BaO2 (Cmce), neutral Ba vacancy (site 2 of 2), 24-atom cell
functional: DFT-r2SCAN
total spin magnetic moment of the cell: 2 μB
max. atomic spin moment m_s: 0.208 μB

tetragonal MgAl2O4 (#141), Pt_Al, 1 out of 8
functional: PBEsol+SOC
total spin magnetic moment of the cell: 0.968 μB
max. atomic spin moment m_s: 0.536 μB
highest atom-resolved orbital moment m_L in absolute value: 0.037 μB

In7GaAsSb7 (Cm), neutral As-on-In antisite (site 7 of 7), 48-atom cell
functional: optPBE-vdW
remark: doubtful
total spin magnetic moment of the cell: 0.445 μB
max. atomic spin moment m_s: 0.044 μB

cubic RbKNaSb (#216), Vac_Na⁰, 32-atom supercell
functional: EV93
total spin magnetic moment of the cell: 0.989 μB
max. atomic spin moment m_s: 0.064 μB

orthorhombic CdZnS2 (#25), Vac_Cd⁰ (site 2 of 2), 24-atom supercell
functional: PBEsol+SOC
remark: doubtful: the moment doesn't fit the electron count, so bands are partly filled on this k-mesh
total spin magnetic moment of the cell: 1.552 μB
max. atomic spin moment m_s: 0.242 μB
highest atom-resolved orbital moment m_L in absolute value: 0.005 μB

monoclinic EuMoO4Cl (#12), Vac_O⁰ (site 3 of 3), 28-atom supercell
functional: DFT-r2SCAN
total spin magnetic moment of the cell: 26 μB
max. atomic spin moment m_s: 6.401 μB

trigonal MgHgZnS3 (#156), Bi_Hg (site 2 of 2), 1 out of 8
functional: mBEEF
remark: doubtful: the moment doesn't fit the electron count, so bands are partly filled on this k-mesh
total spin magnetic moment of the cell: 0.777 μB
max. atomic spin moment m_s: 0.078 μB

monoclinic BaLaF5 (#15), Cu_i⁰, 28-atom supercell
functional: DFT-PBEsol
total spin magnetic moment of the cell: 1 μB
max. atomic spin moment m_s: 0.158 μB

ε-InSe (P-6m2), Mn substituting for In (site 1 of 2), 1 in 16
functional: r2SCAN+D3(BJ)
total spin magnetic moment of the cell: 4 μB
max. atomic spin moment m_s: 4.209 μB

Cu4TiTe4 (I-42m), neutral Ti vacancy, 36-atom cell
functional: TASK
remark: doubtful: the moment doesn't fit the electron count, so bands are partly filled on this k-mesh
total spin magnetic moment of the cell: 0.750 μB
max. atomic spin moment m_s: 0.068 μB

trigonal InGa2TeSe2 (#156), P_Te (site 2 of 2), 1 out of 8
functional: PBEsol+D3(BJ)
remark: doubtful
total spin magnetic moment of the cell: 0.001 μB
max. atomic spin moment m_s: 0.000 μB

triclinic KCr3O8 (#2), Vac_Cr⁰ (6-fold site), 36-atom supercell
functional: DFT-r2SCAN
total spin magnetic moment of the cell: 3 μB
max. atomic spin moment m_s: 1.419 μB